First-principles data

At the PET-OMat-S (machine-learned potential) level, tetragonal VNb2GeSi5 in I4mm (remark: without LO-TO splitting) shows a highest zone-center phonon frequency of 333 cm-1.